First-principles data

Cd4Se2STe [Pm] by r²SCAN → mean electron effective mass 0.11 electron masses
Rb2CdO2 [Ibam, orthorhombic] by r²SCAN+D3(BJ) → mean electron effective mass 0.36 electron masses
Ga3Al3P2As4 [P3m1] by PBEsol → mean electron effective mass 0.15 electron masses
MnSnF6 [Fm-3m, cubic] by r²SCAN (remark: not the ground state) → mean electron effective mass 0.55 electron masses
aluminum orthoniobate [I-4m2, tetragonal], I-4m2 starting geometry by r²SCAN+D3(BJ) (remark: doubtful) → mean electron effective mass 0.57 electron masses
Ba3SnTi2O9 [P-3m1] by mBJ → mean electron effective mass 1.76 electron masses
Cd3Mg2STe4 [R3m, rhombohedral] by r²SCAN → mean electron effective mass 0.16 electron masses
ZrTeS4 [P2/m, monoclinic] by r²SCAN+rVV10 (remark: doubtful) → mean electron effective mass 0.50 electron masses
Pb2CdSe2Te [P3m1] by GLLB-SC → mean electron effective mass 0.22 electron masses
Ca2MgH6 [P-3m1, trigonal] by r²SCAN → mean electron effective mass 0.49 electron masses
SnGeSi4 [Cm, monoclinic] by r²SCAN+rVV10 (remark: doubtful) → mean electron effective mass 0.26 electron masses
SrZrP2O8 [C2/m, monoclinic] by PBEsol+U → mean electron effective mass 1.79 electron masses